{"formula": "HfV2SiC4", "sg": "P3m1", "xc": "r2SCAN meta-GGA", "volume [Å³/atom]": 12.2}
{"formula": "BiP3", "sg": "R3", "xc": "r2SCAN meta-GGA", "volume [Å³/atom]": 24.4}
{"formula": "HfRh2Ni", "sg": "P4/mmm", "xc": "r2SCAN meta-GGA", "volume [Å³/atom]": 14.3}
{"formula": "Ca3MgRh4N4", "sg": "I-42m", "xc": "GGA-PBEsol", "volume [Å³/atom]": 14.9}
{"formula": "Cd2SSe", "sg": "P63mc", "xc": "r2SCAN meta-GGA", "volume [Å³/atom]": 27.1}
{"formula": "Rb2Mg2PBi", "sg": "P4mm", "xc": "DFT-LDA", "volume [Å³/atom]": 29.3}
{"formula": "In2Ga3P3As2", "sg": "R3m", "case": "+1% biaxial strain parallel to (11-20)", "xc": "r2SCAN meta-GGA", "volume [Å³/atom]": 23.8}
{"formula": "Ga3AlP2Sb2", "sg": "R3m", "xc": "r2SCAN+SOC", "volume [Å³/atom]": 24.6}
{"formula": "Sn5S2Te3", "sg": "Cm", "xc": "GGA-PBEsol", "volume [Å³/atom]": 27.8}
{"formula": "NaMgAsO4", "sg": "I-4", "case": "at a pressure of 20 GPa", "xc": "r2SCAN meta-GGA", "volume [Å³/atom]": 11.2}
{"formula": "La3Y3InGa2Ge3", "sg": "C2", "case": "+1.5% biaxial strain in the (001) plane", "xc": "PET-OMat-S (machine-learned potential)", "volume [Å³/atom]": 26.9}
{"formula": "Ga4AlP2N2Sb", "sg": "Imm2", "xc": "r2SCAN meta-GGA", "volume [Å³/atom]": 17.3}
{"formula": "PtCuAl", "sg": "P-3m1", "xc": "HSE12", "volume [Å³/atom]": 13.7}
{"formula": "TaNbAs4", "sg": "Cm", "case": "ε_[001] = -3%, uniaxial", "xc": "HISS+SOC", "volume [Å³/atom]": 17.3}
{"formula": "InGa2P3", "sg": "I-4m2", "case": "-1.5% biaxial strain parallel to (001)", "xc": "PET-OMat-S (machine-learned potential)", "volume [Å³/atom]": 22.3}
{"formula": "Be2Zn2TeS3", "sg": "Cm", "xc": "HSE06 hybrid DFT", "volume [Å³/atom]": 18.9}